Calculated properties

- La2Ni4GeSb3 (P-4m2), Bi substituting for Sb (4-fold site), 1 in 12: HSE06 density of states N(E) averaged over approximately EF ± 0.4 eV 0.393 states/eV per atom